gas-phase bond fission of WF<sub>3</sub>Cl<sub>3</sub> yielding WF<sub>3</sub>Cl<sub>2</sub> + Cl by r²SCAN-D4//ωB97X-D3(BJ) (remark: not checked against measurements) => bond cleavage energy at 0 K 3.02 eV
F-modified TiN(100) (16.8 F nm⁻² added to the bare surface), recoil ejection of F from the surface, kick along the outward normal to the F atom, which has 1 F-Ti bond to the surface and is outermost, 0.71 nm² cell at 0 K by r²SCAN+rVV10 on r²SCAN geometries (remark: not checked against measurements) => single-point removal energy of neutral F with no geometry optimization 5.65 eV
m-phase Hf<sub>0.5</sub>Zr<sub>0.5</sub>O<sub>2</sub> (P21/c) with a carbon content of 12.5% of all cations, stress-free, one quasi-random Hf14Zr14C4O64 cell by DFT-LDA (remark: not checked against measurements) => orientationally averaged ε<sub>∞</sub> 4.76
In-Ga-Zn oxide (amorphous, 3:1:2 metal atomic ratio), O atom (neighbours Zn at 1.97 Å (which has 4 O), In at 2.10 Å (6 O), In at 2.16 Å (5 O), In at 2.31 Å (5 O)), defect-free, quenched sample 1, 1 eV broadening, energy scale calibrated to ZnO's measured peak by r²SCAN with half a core hole (remark: such values missed their lab check; a learned potential made the glass) => O K-edge XANES onset energy at σ = 0.25 Mb 531.56 eV, spectral centroid E<sub>c</sub> of the oxygen K-edge absorption in the range 528 to 548 eV 538.67 eV, O K-edge XAS peak position (1st of 2 peaks) 533.3 eV, O K-edge absorption peak energy (2nd of 2 peaks) 539.8 eV
(2×1)-reconstructed Si<sub>0.5</sub>Ge<sub>0.5</sub>(100) surface with each dimer atom terminated by one fluorine atom, etch step (*Ge)2(*GeF)SiF + H(g) → (*Ge)(*GeF)SiHF + *Ge• (H• breaking the Si-Ge back bond, from the Si side), at a site with one Si that starts bonded to F at 1.59, Ge at 2.38, Ge at 2.38 and Ge at 2.46 Å, whose 2.38 Å bond breaks, 1.22 nm² cell by HSE06-D3(BJ)//r²SCAN+rVV10 with a ωB97M-V cluster correction (remark: not checked against measurements; one random arrangement of the alloy) => E<sub>rxn</sub> (product minus isolated reactants) -1.33 eV
the gas-phase protolysis Al(CH3)2Cl + N2H4 → Al(NH2NH)(CH3)2 + HCl by collision-limit rate theory on ωB97M-V//ωB97X-D3(BJ) (remark: this method missed its lab check on rates; no saddle was found, and the real rate may be far lower; the pair may be trapped as a complex; a second search found a slower path, over a saddle) => log10 of an upper bound on the fraction of collisions that lead to reaction at 100 °C in the high-pressure limit -11.3, log10 of an upper bound on the fraction of collisions that lead to reaction at 200 °C in the high-pressure limit -9.1, log10 of an upper bound on the fraction of collisions that lead to reaction at 300 °C in the high-pressure limit -7.6, log10 of an upper bound on the fraction of collisions that lead to reaction at 400 °C in the high-pressure limit -6.6
gas-phase reaction [Ge(OEt)2]2 → 2 Ge(OEt)2 by a collision-limit estimate on ωB97M(2)//PBE0-D3(BJ) (remark: not checked against measurements) => upper-limit estimate of log10(k<sub>∞</sub> / s⁻¹) at T = 200 °C 8.2, upper-limit estimate of log10(k<sub>∞</sub> / s⁻¹) at T = 300 °C 10.2, upper-limit estimate of log10(k<sub>∞</sub> / s⁻¹) at T = 400 °C 11.6
the aqueous cleavage of the Si-Si bond of Si(OSiH3)(SiH3)(OH)-SiH3 (a cluster model of silicon with oxygen) by water, 3 further explicit waters, in pure water, associative path by ωB97M-V/SMD//B3LYP-D4 (remark: this method missed its lab check) => reactant complex (RC) electronic energy relative to infinitely separated reactants -35.8 kJ mol⁻¹, TS1 electronic energy relative to infinitely separated reactants (Si-O bond forming, 2 H transfers) 33.5 kJ mol⁻¹, E<sub>el</sub>(INT1, adduct) − E<sub>el</sub>(separated reactants) 25.8 kJ mol⁻¹, electronic energy of the second transition state (Si–Si bond breaking) with respect to the isolated reactants 39.2 kJ mol⁻¹, E<sub>elec</sub> rel. to isolated reactants (2nd intermediate, bond broken, new group on centre) 27.2 kJ mol⁻¹, relative electronic energy of TS3 (H transfer, separated reactants set to zero) 36.0 kJ mol⁻¹
HCHO* dissociation to CH<sub>2</sub>* + O* at the (111) surface of nickel by optB88-vdW//rev-vdW-DF2 (remark: the same calculation in rev-vdW-DF2 missed its lab check) => activation energy from the adsorbed reactant 0.89 eV, transition-state energy relative to the gas-phase reactant -0.13 eV
wurtzite Al0.75Sc0.25N with Gd on 2.08% of the cation sites, stress-free, one quasi-random Al35Sc12GdN48 cell by DFT-LDA (remark: the same calculation in r2SCAN+rVV10 missed its lab check) => electromechanical coupling coefficient k_t² 18.7 %
the gas-phase ion-pair formation e⁻ + RhCp(NCMe) → Rh(NCMe)⁺ (rearranged) + Cp⁻ + e⁻, NCMe: acetonitrile by B2GP-PLYP-D3(BJ)//ωB97X-D3(BJ) (remark: not checked against measurements) => E<sub>th</sub> (thermochemical, 0 K) 7.57 eV
ThCr2Si2-type Rh<sub>2</sub>BaAs<sub>2</sub> [I4/mmm, no. 139], r2SCAN structure by r²SCAN with spin–orbit coupling => ballistic-limit conductance per cross-sectional area, current crossing the (001) plane 0.425 ×10¹⁵ S/m², ballistic-limit conductance per cross-sectional area, current crossing the (100) plane 0.509 ×10¹⁵ S/m², ballistic-limit conductance per cross-sectional area, current crossing the (110) plane 0.536 ×10¹⁵ S/m², ballistic-limit conductance per cross-sectional area, current crossing the (101) plane 0.511 ×10¹⁵ S/m², ballistic-limit conductance per cross-sectional area, current crossing the (111) plane 0.535 ×10¹⁵ S/m²